{"compound": "BaCoSi2", "space_group": "Pmmn", "system": "(100) slab, t_film = 5.8 Å", "method": "r2SCAN", "E_vac − E_F [eV]": 3.1}
{"compound": "Hf2ZrTi3N6", "space_group": "Cm", "method": "HSE12s", "electronic DOS in a window of about ±0.4 eV centered on the Fermi energy [states/eV per atom]": 0.308}
{"compound": "kesterite-type Cu2ZnGeTe4", "system": "Ta atom occupying a Cu lattice site (site 2 of 2), substituted fraction x = 1/8", "method": "SCAN+rVV10", "remark": "doubtful: it includes the strain energy of another functional's geometry", "energy of substitution [eV]": 2.2}
{"compound": "Ta3Ni4", "space_group": "I4/mmm", "system": "(100) surface, 4.7 Å film", "method": "PBEsol", "E_vac − E_F [eV]": 4.2}
{"compound": "PtPdTe3Se", "space_group": "P3m1", "system": "sheet, 2 layers", "method": "rVV10", "electronic DOS in a window of about ±0.2 eV centered on the Fermi energy [states/eV per atom]": 0.502}
{"compound": "Au6Ag5Ge", "space_group": "Immm", "system": "neutral antisite Ag on the Au sublattice (next to 6 Ag, 4 Au and 2 Ge), 36-atom cell, μ_i = μ_i(pure element)", "method": "PET-OMAD-S (machine-learned potential)", "defect formation enthalpy ΔH_f [eV]": 0.0}
{"compound": "La3Pd2Si2N3", "space_group": "I4/mmm", "system": "Al substituting for Si, 1 in 10", "method": "r2SCAN+SOC", "energy of substitution [eV]": 0.2}
{"compound": "ZrSn2Te2Se4", "space_group": "Cm", "method": "rev-vdW-DF2", "atomic volume [Å^3/atom]": 29}
{"compound": "FePd2Zn", "space_group": "P4/mmm", "system": "(110) slab, t_film = 7.8 Å", "method": "WC", "electronic DOS in a window of about ±0.2 eV centered on the Fermi energy [states/eV per atom]": 0.649, "spin polarization near the Fermi level [%]": -61.37, "largest single-site spin moment (m_max) [μ_B]": 3.261}
{"compound": "LaPdGeP", "space_group": "P4/nmm", "system": "(100) surface, 8.3 Å film", "method": "HSE06", "electronic DOS in a window of about ±0.2 eV centered on the Fermi energy [states/eV per atom]": 0.324}
{"compound": "SnGeS2Se2", "space_group": "P3m1", "system": "neutral antisite Se on the S sublattice (next to 3 Ge), 24-atom cell, μ_i = μ_i(pure element)", "method": "HSE06+D3(BJ)", "remark": "doubtful: it includes the strain energy of another functional's geometry", "defect formation enthalpy ΔH_f [eV]": 0.1}
{"compound": "Bi2S3", "space_group": "P-1", "system": "neutral Bi vacancy (site 3 of 3), 30-atom cell", "experiment": "undoped Bi2S3 (Pnma): band gap 1.3 eV (direct)", "method": "DD-r2SCANH", "theoretical largest spacing between adjacent energy levels near the Fermi level [eV]": 1.455, "theoretical ε(lowest unoccupied) − ε(highest occupied) [eV]": 0.000}
{"compound": "CsAgCdTe2", "space_group": "I-4m2", "system": "(100) slab, t_film = 4.6 Å", "method": "PBEsol", "IP [eV]": 4.4}
{"compound": "La3NTe3", "space_group": "C2/m", "system": "P substituting for N, 1 in 4", "method": "MACE-MPA-0 (machine-learned potential)", "energy of substitution [eV]": 2.1}
{"compound": "Nb3Te4", "space_group": "P6_3/m", "system": "Sc atom occupying a Nb lattice site, with 8.33% scandium", "method": "PBEsol", "electronic DOS in a window of about ±0.4 eV centered on the Fermi energy [states/eV per atom]": 0.431}
{"compound": "Ge4RuP4", "space_group": "P1", "method": "MS-PBEl", "remark": "doubtful: it includes the strain energy of another functional's geometry", "ΔE_f [eV per atom]": -0.2}